Calculated properties

AuBiTe2O8 (space group P2)
functional: PBEsol
remark: doubtful: the cell's symmetry or starting geometry may have kept it from a lower structure
directionally averaged hole effective mass (harmonic mean): 2.380 m_e